Calculated properties

We ran DFT-r2SCAN on RbK2Ag2Au5 (space group Cmmm, #65) and found that its net magnetization is 0.00 μB per atom.